First-principles data

HSE predicts that Ba3Sn2P4 (P2_1/c) has a calculated VBM–CBM gap of 1.3 eV.
HSE gives PaTcPO (P4/nmm) a calculated VBM–CBM gap of 0.0 eV.
r2SCAN+rVV10 predicts that Rb5As2I2 (Cmce) has a calculated VBM–CBM gap of 0.0 eV.
HSE predicts that KSn3As3 (Pnma) has a calculated VBM–CBM gap of 0.9 eV.
r²SCAN predicts that Mn4ZnSnC2 (P-6m2) has a calculated VBM–CBM gap of 0.0 eV.
HSE predicts that CsRbGeS3 (C2/m) has a calculated VBM–CBM gap of 3.4 eV.
HSE predicts that AuSnIrSe3 (Cmcm) has a calculated VBM–CBM gap of 0.0 eV.
r²SCAN predicts that Sc5Mg2Rh2Cu (P4/mbm) has a calculated VBM–CBM gap of 0.0 eV.
HSE predicts that C8H24N4P4 (I41/a) has a calculated VBM–CBM gap of 5.5 eV.
HSE predicts that Li9CrN5 (P-1) has a calculated VBM–CBM gap of 2.2 eV.
HSE predicts that Rb3Ac3PaSe8 (R-3m) has a calculated VBM–CBM gap of 2.2 eV.
HSE gives CsK2PuF6 (R3) a calculated VBM–CBM gap of 3.5 eV.
HSE predicts that PtC10N2H8Cl4 (tetrachloro(2,2'-bipyridine)platinum(IV)) (P-1) has a calculated VBM–CBM gap of 3.5 eV.
HSE gives CaAg5SbO6 (P-31c) a calculated VBM–CBM gap of 1.4 eV.
HSE predicts that Rb2Eu(CO3)2 (R-3m) has a calculated VBM–CBM gap of 2.8 eV.
r2SCAN+rVV10 gives K2(NH3)H2 (Cm) a calculated VBM–CBM gap of 3.7 eV.